First-principles data

crystal & case & method & remark & Ge 3d5/2 BE (vs. E$_{vac}$ of the adsorbate-free surface, one-point calibration to experiment) [eV] & Ge 3d5/2 binding energy shift relative to the substrate peak [eV] \\
\hline
bare Ge(100) p(2×2) surface with tilted dimers & surface Ge atom (bonded to 3 Ge, and to Al of the adsorbate; 0.3 Å below the adsorbate-free surface's top heavy atom) beside reacted AlEt3 (split into C4H10Al (on Ge) and C2H5 (on Ge)), adsorbed at an areal density of 0.78/nm² & PBEsol ΔSCF on r²SCAN+rVV10 geometries & its lab check passed, but had no case like this; a 3p hole stands in for the 3d one; other products may be lower & 33.63 & -0.20 \\